DFT results

| crystal | space group | theory | formation energy [eV per atom] |
|---|---|---|---|
| Na5Ga3F14 | P21/c | DFT (r2SCAN) | -3.00 |